Simulation summary

α-cristobalite SiO2(101) with 4.9 single silanols per nm², S atom (in C6H17HfN2S; bonded to H and Hf; accepting an H bond from O) of the adsorbed product of the step O-Hf(NEtMe)3* + H2S → O-Hf(NEtMe)2(SH)* + HNEtMe (earlier: Hf(NEtMe)4 binds at O-H and loses NEtMe as HNEtMe), coverage 0.61 per nm² | HSE06 ΔSCF on r2SCAN+rVV10 geometries (remark: its lab check passed, but had no case like this; the product may have lower forms) | S 2p3/2 binding energy (referenced to the vacuum level of the adsorbate-free surface, calibrated to one measured line): 167.54 eV